Simulation summary

Compound  Space group  Functional  Result  experimental value
Rb2KInF6  I4/m, No. 87  r2SCAN meta-GGA  crystal density 3.90 g cm⁻³; energy relative to competing phases -12 meV/atom; cohesive energy (E_coh) 4.00 eV per atom  -
Sr2FeTiO6  P4/mbm, No. 127  r2SCAN meta-GGA  crystal density 5.38 g cm⁻³; energy relative to competing phases 10 meV/atom; cohesive energy (E_coh) 5.86 eV per atom; D(EF) 0.09 per eV per atom  -
Li2La2Ti3O10  I4/mmm, No. 139  DFT (PBEsol)  crystal density 5.12 g cm⁻³  -
tetragonal Mn2B  -  r2SCAN meta-GGA  crystal density 7.30 g cm⁻³; energy relative to competing phases 40 meV/atom; cohesive energy (E_coh) 4.49 eV per atom; D(EF) 0.30 per eV per atom  density = 7.2 g/cm³ (CuAl2 type, directly measured, not X-ray, direct density measurement)
LiCrV2O4  C2/c, No. 15  r2SCAN+U  crystal density 4.99 g cm⁻³; energy relative to competing phases 23 meV/atom  -
K2RuO4  P-3m1, No. 164  r2SCAN meta-GGA  crystal density 3.14 g cm⁻³; cohesive energy (E_coh) 4.22 eV per atom  -
RbAu2Se2  C2/m, No. 12  r2SCAN+rVV10  crystal density 7.68 g cm⁻³; energy relative to competing phases 94 meV/atom; cohesive energy (E_coh) 3.23 eV per atom  -
TlBiO2  C2/c, No. 15  r2SCAN+rVV10  crystal density 9.05 g cm⁻³; energy relative to competing phases 31 meV/atom; cohesive energy (E_coh) 3.73 eV per atom  -